Calculated properties

the S-doped Cu Σ13(320) GB (tight-site substitution, 2-fold cell) was studied in PET-MAD (a learned potential), where its grain boundary segregation energy per defect equals -0.0884 eV, its grain boundary energy (GBE) equals 0.802 J m-2 and its excess volume Vex equals 0.536 Å. Within PET-MAD (a learned potential, grain ang: 18, relaxed ang: 12), the C-doped Cu Σ5(310) GB (interstitial site 1) is found to have a grain boundary segregation energy per defect of -0.599 eV and an excess volume Vex of 0.435 Å.